Simulation summary

BEEF-vdW predicts that Pb(Bi) (next to 3 S and 3 Te) in Bi₃S₄Sb₃Te₅ (No. 1) (1 in 6) (remark: doubtful: it includes the strain energy of another functional's geometry) has a substitution energy of 0.10 eV.
r2SCAN meta-GGA gives Mn(Ir) in AlIr₂Zn (No. 123) (1 in 16) (remark: doubtful: it includes the strain energy of another functional's geometry) a substitution energy of 0.40 eV.